| Crystal | Space group | System | Functional | Remark | Result |
|---|---|---|---|---|---|
| TiHfTaGe6 | P2 | - | optPBE-vdW | - | E_f -0.30 eV/atom |
| Au3Ag3Sn2 | P-6m2 | on the lattice of Ni3Ag3Sn2 | r2SCAN | - | nearest-neighbor distance averaged over all atoms 2.760 Å; Au-site bond length averaged over the 12 nearest neighbours 2.809 Å |
| AgAu | Pmma | on the lattice of PdAu | N12 | - | average DOS within approximately ±0.2 eV of the Fermi level 0.248 states/eV per atom; average band velocity magnitude at E_F 12.10 10⁵ m/s |
| Ti4CoSi | I422 | - | GAM | - | average DOS within approximately ±0.2 eV of the Fermi level 1.298 states/eV per atom |
| Zr2N2O | I4/mmm | - | r2SCAN | doubtful: two programs disagree under PBEsol | orientation-averaged linear thermal expansion coefficient α_L(300 K) 0.752 ppm/K; average Grüneisen parameter at room temperature 0.203 |
| As4Se3 | R-3m | - | HSE06+D3(BJ) | - | atomic volume 21.1 Å^3/atom |
| Na2CdSiSe2Te2 | C2 | - | SevenNet-0+D3(BJ) (machine-learned potential) | - | polycrystalline shear modulus in the Voigt-Reuss-Hill approximation 6.48 GPa; polycrystalline Young's modulus (Hill) 17.84 GPa; ν (Hill average) 0.377; longitudinal sound velocity v_l (polycrystalline) 2.668 km/s; shear sound speed (polycrystalline) 1.185 km/s; Debye temperature Θ_D from the average sound velocity 132.8 K |
| MgZnSe2 | P3m1 | - | r2SCAN | - | lattice thermal conductivity at room temperature, averaged over x, y and z 14.27 W/mK; κ_ph(300 K) perpendicular to the c axis 15.24 W/mK; lattice thermal conductivity in the c direction at room temperature 12.34 W/mK; mean κ_lat of the monoisotopic crystal at room temperature 15.29 W/mK |
| VCoSi | P-62m | - | PBEsol | without LO-TO splitting | highest-frequency Γ mode without LO–TO splitting 478 cm-1 |
| LiVTe2 | P63/mmc | +1% biaxial strain in the (0001) plane | r2SCAN | - | atomic volume 22.0 Å^3/atom |
| ordered MgS0.2Te0.8 | I-4m2 | - | LDA | - | computed lowest direct bandgap 1.999 eV |
| PbBi2HfO6 | R3 | - | PBEsol | - | incompressibility 84 GPa |